According to transition-state theory on optB88-vdW//r2SCAN+rVV10, the reaction RuCpEt(CO)2 → RuC9H10O2* (in which the surface's Si-N bond parts; RuCpEt(CO)2 = dicarbonyl(cyclopentadienyl)(ethyl)ruthenium) at a full inhibitor layer of acetic acid (bound by AcOH + NH2* → C2H3O2* + NH3; 4.3 per nm²), less one molecule per cell, on amorphous Si3N4 with 4.3 NH2 and 4.3 NH per nm² (1.16 nm² cell, gas at 10 Pa) (remark: not checked against measurements; its edge-sharing tetrahedra may be unusually reactive; one patch of a glass that a learned potential made; the slab has a lower form; with estimated vibrations) has an Arrhenius activation energy of the reaction from the adsorbed state at 250 °C of 1.49 eV, a log10 of the rate constant from the adsorbed state in s⁻¹ at 250 °C of -3.3, a log k_b (base 10, backward reaction, s⁻¹) at 250 °C of -0.6 and a log10 of the site-normalised forward rate (s⁻¹) at 250 °C, reverse step neglected of -8.3. At the ωB97M-V/SMD//B3LYP-D4 level, the second transition state in the aqueous cleavage of the Si-Si bond of Si(SiH3)2(OH)-SiH3 (a cluster model of silicon) by F⁻ (4 further explicit waters, etchant at 1 mol/L, associative path; at this point: Si-Si breaks and H transfer) shows a WBI of the Si–Si bond to the leaving group of 0.05, a partial charge on the central Si from IAO population analysis of 1.09 e and an IAO atomic charge on the departing Si atom of -0.26 e. At the HSE06 on r2SCAN+rVV10 geometries level, wurtzite AlN alloyed with In at 16.7% of the cation sites ((0001) film biaxially strained by +3%, one Al40In8N48 SQS, P reversal in 48 f.u., lowest path found, path unconstrained) (remark: not checked against measurements) shows an activation barrier for ferroelectric switching of 77.6 meV per formula unit. At the ωB97M-V//ωB97X-D3(BJ) level, BF⁺ formation from gas-phase BHF (e⁻ + BHF → BF⁺ + H + 2e⁻) (remark: not checked against measurements) shows an E_th (thermochemical, 0 K) of 13.03 eV.